First-principles data

DFT (r2SCAN) predicts that P substituting for Ge in an amorphous Ti₀.₅₀(Si,Ge)0.50 contact film on Si₀.₅Ge₀.₅ (sample 10, site 11, 6 Ti and 2 Si neighbors) has an extra volume due to the impurity atom of -3.52 Å3, a residual energy after dopant removal of 0.00060 eV and a magnitude of the volume change remaining once the dopant is removed of 0.19 Å3. BEEF-vdW (VASP) gives oxygen on a monolayer of Pt on Ru(0001), after 100 L of O2 at 300 K an adsorption energy of the last O atoms added of -0.30 eV and an average E_ads of O of -0.25 eV. kinetic Monte Carlo on r²SCAN (our DFT code, runs: 64) gives oxygen on Ru(0001), after 3 L of O2 at 300 K an O coverage of 0.09 ML. LDA (VASP, on a learned potential's structure, mesh ang: 32) gives a (11-22) grain boundary in Ru with S in hole 1 a GB segregation energy E_seg per defect of -0.85 eV. r²SCAN (VASP, on a learned potential's structure, cutoff ev: 450, mesh ang: 32) predicts that a Σ11(113) grain boundary in Cu with C in hole 1 and C for its roomy atom and S for its tight atom, in a 3-fold cell has a GB segregation energy E_seg per defect of -0.73 eV. DFT (r2SCAN) gives the Cu Σ5(310) GB with three O interstitials (sites 1, 2 and 3) a GB segregation energy E_seg per defect of -1.21 eV, a grain boundary energy of -1.92 J/m² and an excess volume of 1.48 Å. r²SCAN (our DFT code, unrelaxed, k points: 3) predicts that B for Si in plane 1 (site 1, with 4 Si as neighbours) at a contact of amorphous Ni0.50Si0.50 on Si, sample 3 has a ΔE_seg (bulk reference) of -0.11 eV and an electron injection barrier shift of 0.166 eV. r²SCAN (our DFT code, on a learned potential's structure, mesh ang: 32) predicts that the Cl-doped W Σ9(114) GB (configuration 2, dopant in place of the host atom with large free volume) has a GB segregation energy E_seg per defect of -2.34 eV. HSE06 (VASP, on relaxed structures) gives the K jump along O-Al-O, with Al replacing Si⁴⁺, in glassy SiO₂ (model A, around site 79, ∠Si-O-Si = 137° and 138°) an energy of formation relative to the atom in the silicon crystal of -11.23 eV. PET-MAD (a learned potential) gives a Σ = 11 (113) grain boundary in copper modeled in a 3-fold cell with an interstitial carbon impurity at site 1 a GB segregation energy E_seg per defect of -0.69 eV and an excess volume of 0.216 Å. CCSD(T) (Psi4, jul-cc-pV(D+d)Z) gives the F₃Si-OSiF₃ + HF + CH₃OH reaction an activation energy Ea of -0.489 eV. DFT (r2SCAN) predicts that C replacing Si in the amorphous layer at the Ti₀.₆₂Si₀.₃₈/Si interface (site 11, 9-fold Ti coordination, sample 4) has an extra volume due to the impurity atom of -0.213 Å3, a residual energy after dopant removal of -0.0014 eV and a magnitude of the volume change remaining once the dopant is removed of 0.29 Å3. HSE06 (CP2K, on relaxed structures, auxiliary basis: admm-tz2p) predicts that the arsenic hop along Ge–NH–Si⁴⁺, with Ge substituted for Si³⁺ and NH for O, in model A of the -2.5%-strained Si(111)/SiO₂ interface (across site 33, Si–O–Si bond angle of 149°) has a final-state energy relative to the initial state of the hop of 1.14 eV. LDA (CP2K, on a learned potential's structure, grid ry: 600, mesh ang: 28, transmission mesh ang: 130) predicts that the Σ19(331) GB of Rh decorated with N in interstice 1 has a RA of 0.694 fΩ m². DFT (r2SCAN) gives Si-site Sb at the junction of amorphous Ti₀.₅₀(Si,Ge)0.50 with Si₀.₅Ge₀.₅ (sample no. 11, layer 1, site no. 2, local environment: 2 Ge, 2 Si) an extra volume due to the impurity atom of 10.2 Å3, a residual energy after dopant removal of 0.00051 eV and a magnitude of the volume change remaining once the dopant is removed of 0.027 Å3. CCSD(T) at the basis limit gives the N(NH₂) + H₃Si–SiH₃ insertion reaction an insertion barrier relative to separated reactants of 12.62 kJ/mol, a ΔrE of -292.65 kJ/mol and a singlet–triplet splitting of the attacking species of 66.83 kJ/mol.